DFT results

r2SCAN molecular dynamics gives the recoil ejection of Ir from the surface of bare Ir(100) (kick along the outward normal to the Ir atom, which has 8 Ir-Ir bonds to the surface and is outermost, 1.18 nm² cell at 0 K, one trajectory after a recoil of 9.032 eV) a site-projected magnetic moment of the Ir (atomic spheres) at 17.32 fs of 0.00 μ_B, a site-projected magnetic moment of the Ir (atomic spheres) at 37.23 fs of 1.66 μ_B, a site-projected magnetic moment of the Ir (atomic spheres) at 59.12 fs of 1.85 μ_B, a site-projected magnetic moment of the Ir (atomic spheres) at 79.94 fs of 2.06 μ_B, a site-projected magnetic moment of the Ir (atomic spheres) at 109.92 fs of 2.21 μ_B and a site-projected magnetic moment of the Ir (atomic spheres) at 145.58 fs of 2.34 μ_B.